Formula & Space group & Case & Method & Remark & Result \\
\hline
silicon carbide & #186 & P_C at the Si core of the vacancy-type Frank partial, 4H polytype, Burgers vector 1/4[0001], line along ⟨11-20⟩, fault plane (0001), lowest core structure found, one defect per 12.3 Å of line & dielectric-dependent r2SCAN hybrid on r2SCAN geometries & the same calculation in r2SCAN missed its lab check in Si & binding energy to the dislocation (positive if they attract, charge +1) 2.24 eV \\
silicon & #227 & Tl dopant on the Si lattice site at the Shockley partial with 30° between its line and Burgers vector, Burgers vector 1/6⟨112⟩, line along ⟨110⟩, glide plane (111), core structure: glide set, with its core atoms paired along the line, one defect per 15.4 Å of line & r²SCAN & this method missed its lab check & binding energy to the dislocation (positive if they attract, charge -1) 0.52 eV; binding energy to the dislocation (positive if they attract, charge +1) 0.89 eV; binding energy to the dislocation (positive if they attract, charge 0) 0.74 eV \\